reaction Ru(C2H5)Cp(CO)2* → Ru(C2H4)Cp(CO)2* + H* on Ru(10-15)
functional: rev-vdW-DF2
C-H bond length in the transition state (breaking bond): 1.67 Å
absolute value of the transition-state imaginary frequency, frozen slab: 892 1/cm
net charge on the adsorbate at the saddle point (Bader partitioning): -1.12 e
zero-point vibrational energy correction to the forward reaction barrier: -0.13 eV

reaction Ni(iPr-dad)* + O* → Ni(CH3CH(CH3)NCHCHNC(CH3)CH3)* + OH* on Ni(111), iPr-dad: 1,4-diisopropyl-1,4-diazabutadiene
functional: rev-vdW-DF2
C-H bond length in the transition state (breaking bond): 1.37 Å
H–O distance in the transition state, forming bond: 1.19 Å
absolute value of the transition-state imaginary frequency, frozen slab: 1263 1/cm
net charge on the adsorbate at the saddle point (Bader partitioning): -0.76 e
zero-point vibrational energy correction to the forward reaction barrier: -0.17 eV

reaction Ir(EtCp)(chd)* → Ir(cyclo[CH2CHCHCHCHCH])(EtCp)* + H* on Ir(211), chd: 1,3-cyclohexadiene
functional: rev-vdW-DF2
remark: DFT didn't follow the whole path
C-H bond length in the transition state (breaking bond): 1.14 Å
absolute value of the transition-state imaginary frequency, frozen slab: 97 1/cm
net charge on the adsorbate at the saddle point (Bader partitioning): -0.12 e
zero-point vibrational energy correction to the forward reaction barrier: -0.01 eV

step from cyclo[C(CHC)CCCHCHCH]* and O* (initial state) to cyclo[C(CC)CCCHCHCH]* and OH* (final state) on the Mo(321) facet
functional: rev-vdW-DF2
C-H bond length in the transition state (breaking bond): 1.58 Å
H–O distance in the transition state, forming bond: 1.25 Å
absolute value of the transition-state imaginary frequency, frozen slab: 1638 1/cm
net charge on the adsorbate at the saddle point (Bader partitioning): -3.23 e
zero-point vibrational energy correction to the forward reaction barrier: -0.13 eV

CH$_{3}$C(C)CH$_{2}$_ads → CH$_{3}$C(C)CH_ads + H_ads on silicon-terminated TaSi$_{2}$(10-12)
functional: rev-vdW-DF2
C-H bond length in the transition state (breaking bond): 1.57 Å
absolute value of the transition-state imaginary frequency, frozen slab: 995 1/cm
net charge on the adsorbate at the saddle point (Bader partitioning): -2.45 e
zero-point vibrational energy correction to the forward reaction barrier: -0.12 eV

the reaction Cu(Me-amd)* → Cu(CH3NC(CH3)NCH2)* + H* on Al-terminated θ-CuAl2(001), Me-amd: N,N'-dimethylacetamidinate
functional: rev-vdW-DF2
remark: the surface itself rearranges
C-H bond length in the transition state (breaking bond): 1.77 Å
absolute value of the transition-state imaginary frequency, frozen slab: 533 1/cm
net charge on the adsorbate at the saddle point (Bader partitioning): -3.00 e
zero-point vibrational energy correction to the forward reaction barrier: -0.19 eV

reaction CH* → C* + H* on Si-terminated MnP-type RhSi(011) (axes b < a < c)
functional: rev-vdW-DF2
C-H bond length in the transition state (breaking bond): 1.65 Å
absolute value of the transition-state imaginary frequency, frozen slab: 866 1/cm
net charge on the adsorbate at the saddle point (Bader partitioning): -1.48 e
zero-point vibrational energy correction to the forward reaction barrier: -0.13 eV

the reaction CH3C(CH2)(CH3)N* → CH3C(CH)(CH3)N* + H* on Si-terminated hexagonal MoSi2(10-11)
functional: rev-vdW-DF2
C-H bond length in the transition state (breaking bond): 1.74 Å
absolute value of the transition-state imaginary frequency, frozen slab: 834 1/cm
net charge on the adsorbate at the saddle point (Bader partitioning): -2.18 e
zero-point vibrational energy correction to the forward reaction barrier: -0.17 eV

reaction Rh(EtCp)(chd)* + O* → Rh(cyclo[CH2CHCHCHCHCH])(EtCp)* + OH* on Rh(111), chd: 1,3-cyclohexadiene
functional: rev-vdW-DF2
C-H bond length in the transition state (breaking bond): 1.41 Å
H–O distance in the transition state, forming bond: 1.18 Å
absolute value of the transition-state imaginary frequency, frozen slab: 1134 1/cm
net charge on the adsorbate at the saddle point (Bader partitioning): -0.53 e
zero-point vibrational energy correction to the forward reaction barrier: -0.21 eV

CHCC_ads → CCC_ads + H_ads on aluminum-terminated Al$_{3}$Ta(110)
functional: rev-vdW-DF2
C-H bond length in the transition state (breaking bond): 1.65 Å
absolute value of the transition-state imaginary frequency, frozen slab: 1087 1/cm
net charge on the adsorbate at the saddle point (Bader partitioning): -3.02 e
zero-point vibrational energy correction to the forward reaction barrier: -0.15 eV

reaction Ni(EtCp)* → Ni(cyclo[C(CHCH3)CHCHCHCH])* + H* on Al/Ni-terminated NiAl(110)
functional: rev-vdW-DF2
C-H bond length in the transition state (breaking bond): 1.90 Å
absolute value of the transition-state imaginary frequency, frozen slab: 211 1/cm
net charge on the adsorbate at the saddle point (Bader partitioning): -0.75 e
zero-point vibrational energy correction to the forward reaction barrier: -0.20 eV

*CH$_{3}$N(CH$_{3}$)CHCN(CH$_{3}$)CH$_{3}$ → *CH$_{3}$N(CH$_{2}$)CHCN(CH$_{3}$)CH$_{3}$ + *H over Co(0001)
functional: rev-vdW-DF2
C-H bond length in the transition state (breaking bond): 1.50 Å
absolute value of the transition-state imaginary frequency, frozen slab: 969 1/cm
net charge on the adsorbate at the saddle point (Bader partitioning): -0.66 e
zero-point vibrational energy correction to the forward reaction barrier: -0.17 eV

surface reaction CH$_{3}$CH* → CH$_{2}$CH* + H* on the Al-terminated γ-TiAl(110) surface
functional: rev-vdW-DF2
C-H bond length in the transition state (breaking bond): 1.57 Å
absolute value of the transition-state imaginary frequency, frozen slab: 1027 1/cm
net charge on the adsorbate at the saddle point (Bader partitioning): -1.75 e
zero-point vibrational energy correction to the forward reaction barrier: -0.16 eV

reaction cyclo[CH2CH2CHCHCH]* → CpH* + H* on Si-terminated IrSi(011) (axes b < a < c)
functional: rev-vdW-DF2
C-H bond length in the transition state (breaking bond): 1.76 Å
absolute value of the transition-state imaginary frequency, frozen slab: 408 1/cm
net charge on the adsorbate at the saddle point (Bader partitioning): -0.98 e
zero-point vibrational energy correction to the forward reaction barrier: -0.19 eV

reaction Ni(iPr-amd)* → Ni(CH3CH(CH3)NC(CH3)NC(CH3)CH3)* + H* on Ni-terminated δ-Ni2Si(100) (axes b < a < c), iPr-amd: N,N'-diisopropylacetamidinate
functional: rev-vdW-DF2
C-H bond length in the transition state (breaking bond): 1.55 Å
absolute value of the transition-state imaginary frequency, frozen slab: 588 1/cm
net charge on the adsorbate at the saddle point (Bader partitioning): -0.26 e
zero-point vibrational energy correction to the forward reaction barrier: -0.17 eV

CH$_{3}$CH(CH$_{3}$)NCHC_ads → CH$_{3}$C(CH$_{3}$)NCHC_ads + H_ads on silicon-terminated CoSi$_{2}$(111)
functional: rev-vdW-DF2
C-H bond length in the transition state (breaking bond): 1.57 Å
absolute value of the transition-state imaginary frequency, frozen slab: 945 1/cm
net charge on the adsorbate at the saddle point (Bader partitioning): -1.43 e
zero-point vibrational energy correction to the forward reaction barrier: -0.21 eV